Computed values

At the harmonic transition-state theory on r2SCAN+rVV10//rev-vdW-DF2 level, the reaction Mo((CH3)3CNH)((CH3)3CN)(NH2)* → Mo((CH3)3CNH)((CH3)3CN)(NH)* + H* on Mo/N-terminated β-Mo2N(001) (remark: the same calculation in rev-vdW-DF2 missed its lab check on barriers) shows a common logarithm of the rate constant of the back reaction in s⁻¹ per site, at 300 °C and unit coverages of 2.0.
At the scalar-relativistic CCSD(T) level, the isolated neutral Mg–Tl diatomic system (ΔE = E_pair − ΣE_atom, lowest electronic state identified) (remark: not checked against measurements; lacks spin-orbit coupling, which matters here) shows a V(r = 2.6 Å) of -0.036 eV and a V(r = 2.8 Å) of -0.190 eV.